When BaPd₆In₆ intermetallic [Immm, orthorhombic] is calculated with DFT-r2SCAN, the plasma frequency is 3.79 eV, the rms Fermi velocity is 4.95 ×10⁵ m/s, the resistivity times mean free path is 19.1 ×10⁻¹⁶ Ω m², the lowest plasma frequency is 2.70 eV, the highest plasma frequency is 5.13 eV and the resistivity times mean free path along best axis is 11.8 ×10⁻¹⁶ Ω m².
We ran DFT-r2SCAN on ordered Hf₀.₅Zr₁.₅Sb [P-4m2, tetragonal] and found that its plasma frequency is 3.65 eV, its rms Fermi velocity is 4.50 ×10⁵ m/s, its resistivity times mean free path is 18.0 ×10⁻¹⁶ Ω m², its lowest plasma frequency is 2.35 eV, its highest plasma frequency is 4.16 eV and its resistivity times mean free path along best axis is 14.3 ×10⁻¹⁶ Ω m².